{"compound": "gaseous Si(nPr)(OMe)3", "system": "name: trimethoxy(propyl)silane", "method": "binary-encounter-Bethe (BEB) theory on G0W0 levels//ωB97X-D3(BJ)", "remark": "not checked against measurements", "electron energy at the peak of the ionization cross section [eV]": 78}
{"compound": "single Ni atom adsorbed on monolayer 1T-PtSe₂", "method": "PBEsol", "remark": "the same calculation in r2SCAN+rVV10 missed its lab check on barriers", "hopping diffusion barrier in the easiest direction [eV]": 0.494}
{"compound": "hydroxylated (0001) surface of hexagonal La₂O₃ with 10.0 OH groups per nm²", "system": "C atom (bonded to H and 2 C) of intact adsorbed hexafluoroacetylacetone (enol), coverage 0.83 per nm²", "method": "PBEsol ΔSCF on r2SCAN+rVV10 geometries", "remark": "its lab check passed, but had no case like this; one of several forms of this termination; the surface is metastable, as it has a lower form; a bond of the surface opens; a little less sure, as it converged slowly", "core-level C 1s binding energy (from the vacuum level of the adsorbate-free surface, calibrated to one measured line) [eV]": 287.87}
{"compound": "As₂Se₃ (amorphous)", "system": "one H2 molecule", "method": "PBE0-D3(BJ) on r2SCAN+rVV10 geometries", "remark": "not checked against measurements; a learned potential made the glass", "solution energy at the lowest site (from the free gas, negative if bound, median over 5 cells) [eV]": -0.14}